Computed values

crystal	case	method	remark	change in n-type Schottky barrier height, ΔSBH_n (positive with rising EWF) [eV]
interstitial O in a heterostructure of amorphous ZrO₂ between TiN(001) electrodes	at interface 2, 2.0 Å away from the last atomic plane of the electrode, 8.6×10¹³ cm⁻²	LAK	one site in one model; the defect moves or rebonds away from this site; includes a wider rearrangement of the stack; the oxide holds a little charge at the Fermi level; only its sign was checked against measurements	0.00
Si-substituted Al site in an a-Al₂O₃ stack with W(110) electrodes on both sides and 6.2 more O per square nanometre	interface #1, 3.1 Å from the electrode's outermost atomic layer, in amorphous Al₂O₃, CN = 4 (O), 8.8×10¹³/cm²	LAK	one site in one model; only its sign was checked against measurements	-0.20
an O vacancy in a stack of monoclinic HfO2(010) between W(110) electrodes	4.4 Å from the electrode's outer plane at interface 2, in the monoclinic HfO2, at a site bonded to 3 Hf, 9.4×10¹³ per cm²	LAK	one site in one model; only metastable here; another form of the defect shifts it differently; only its sign was checked against measurements	-0.23
N-for-O substitution in a monoclinic HfO₂(010) stack with TiN(001) electrodes on both sides and 7.5 extra O per nm²	at interface 1, 1.5 Å away from the last atomic plane of the electrode, bonded to 1×Hf and 1×Ti, 9.4×10¹³ cm⁻²	DFT (PBEsol)	one site in one model; includes a wider rearrangement of the stack; only its sign was checked against measurements	0.05
Ti vacancy in a stack of orthorhombic Hf0.5Zr0.5O2 between TiN(111) electrodes with 5.6 more O per nm²	2.3 Å deep in the electrode from interface 1, site with 6 N nearest neighbours, areal density 6.3×10¹³ cm⁻²	DFT (PBEsol)	one site in one model; the oxide holds a little charge at the Fermi level; only its sign was checked against measurements	0.01
F on O's site in a stack of amorphous Ta₂O₅ between TiN(001) electrodes with 5.2 more O per nm²	at interface 1, 2.0 Å away from the last atomic plane of the electrode, bonded to 1×Ta and 1×Ti, 8.6×10¹³ cm⁻²	LAK	one site in one model; only its sign was checked against measurements	-0.07
La on Al's site in a stack of amorphous Al2O3 between TiN(001) electrodes with 5.2 more O per nm²	3.6 Å from the electrode's outer plane at interface 1, in the amorphous Al2O3, at a site bonded to 1 N + 5 O, 8.6×10¹³ per cm²	r2SCAN meta-GGA	one site in one model; the defect moves or rebonds away from this site; includes a wider rearrangement of the stack; only its sign was checked against measurements	-0.94
Si on Ti's site in a stack of monoclinic HfO2(001) between Ti3AlC(001) electrodes	in the electrode's outer plane at interface 1, at a site bonded to 4 Al + 1 C + 1 O, 7.5×10¹³ per cm²	LAK	one site in one model; includes another atom's leaving its site; only its sign was checked against measurements	0.08
interstitial Cl in an Mo(110)-electroded amorphous Al₂O₃ stack with an areal O excess of 6.2 nm⁻²	at interface 1, 2.2 Å away from the last atomic plane of the electrode, 8.9×10¹³ cm⁻²	HSE06 hybrid DFT	one site in one model; includes another atom's leaving its site; another form of the defect shifts it differently; only its sign was checked against measurements	0.38
oxygen vacancy defect in an amorphous SiO₂ capacitor with top and bottom Pt(111) electrodes	at interface 1, 1.5 Å away from the last atomic plane of the electrode, bonded to 2×Pt and 1×Si, 9.9×10¹³ cm⁻²	HSE06 hybrid DFT	one site in one model; includes a wider rearrangement of the stack; run without spin; only its sign was checked against measurements	0.07
interstitial H in a heterostructure of amorphous HfO₂ between TaN(001) electrodes	depth in electrode 3.2 Å (from interface 1), sheet density 8.0×10¹³ cm⁻²	HSE06 hybrid DFT	one site in one model; includes a wider rearrangement of the stack; only its sign was checked against measurements	-0.03
Al in place of Ta in a stack of (001) monoclinic HfO₂ between (001) TaC electrodes	outermost electrode layer at interface 1, site coordinated by 5 C + 1 O, 7.5×10¹³ cm⁻²	r2SCAN meta-GGA	one site in one model; includes another atom's leaving its site; another form of the defect shifts it differently; only its sign was checked against measurements	0.23
N on O's site in a stack of orthorhombic Hf0.5Zr0.5O2 between W(001) electrodes with 6.0 more O per nm²	at interface 2, 1.3 Å away from the last atomic plane of the electrode, bonded to 1×Hf and 2×W, 7.5×10¹³ cm⁻²	DFT (PBEsol)	one site in one model; only its sign was checked against measurements	0.04
oxygen vacancy defect in an amorphous ZrO₂ capacitor with top and bottom Pt(111) electrodes	at interface 1, 2.1 Å away from the last atomic plane of the electrode, bonded to 1×Pt and 3×Zr, 9.9×10¹³ cm⁻²	HSE06 hybrid DFT	one site in one model; includes a wider rearrangement of the stack; run without spin; only its sign was checked against measurements	-0.33
interstitial C in an Mo(110)-electroded amorphous SiO₂ stack with an areal O excess of 1.8 nm⁻²	site: outer electrode plane at interface 1, sheet concentration: 8.9×10¹³/cm²	DFT (PBEsol)	one site in one model; includes a wider rearrangement of the stack; only its sign was checked against measurements	-0.10
Hf-site Nb in O-enriched Mo(110)/m-HfO₂(010)/Mo(110) (+5.6 O/nm²)	distance to the outermost electrode plane 3.2 Å, interface 1, in HfO₂ (monoclinic), coordination 7 O, sheet density 9.4×10¹³ cm⁻²	DFT (PBEsol)	one site in one model; only its sign was checked against measurements	-0.12
C on O's site in a stack of amorphous SiO₂ between TiN(001) electrodes with 1.7 more O per nm²	at interface 1, 2.7 Å away from the last atomic plane of the electrode, bonded to 2×Si and 1×Ti, 8.6×10¹³ cm⁻²	r2SCAN meta-GGA	one site in one model; the defect moves or rebonds away from this site; includes another atom's leaving its site; another form of the defect shifts it differently; only its sign was checked against measurements	0.53
interstitial N in an Ru(0001)-electroded amorphous SiO₂ stack with an areal O excess of 1.1 nm⁻²	at interface 1, 1.0 Å away from the last atomic plane of the electrode, 10.5×10¹³ cm⁻²	DFT (PBEsol)	one site in one model; only its sign was checked against measurements	0.04
N on O's site in a stack of amorphous Al2O3 between Pt(111) electrodes	1.1 Å from the electrode's outer plane at interface 1, at a site bonded to 2 Al + 1 Pt, 9.9×10¹³ per cm²	DFT (PBEsol)	one site in one model; the defect moves or rebonds away from this site; includes a wider rearrangement of the stack; another form of the defect shifts it differently; only its sign was checked against measurements	0.03
O on N's site in a stack of amorphous HfO2 and amorphous SiO2 between TiN(001) electrodes with 1.7 more O per nm²	in the electrode's outer plane at interface 1 (with the amorphous HfO2), at a site bonded to 5 Ti, 8.6×10¹³ per cm²	HSE06 hybrid DFT	one site in one model; only its sign was checked against measurements	-0.04